DFT results

Within r²SCAN+U, orthorhombic Sr$_2$CoPdO$_5$ [No. 36] is found to have a bulk modulus of 79 GPa. orthorhombic Pt$_2$AuIn [No. 65] was studied in r2SCAN, where its theoretical bandgap equals 0.00 eV.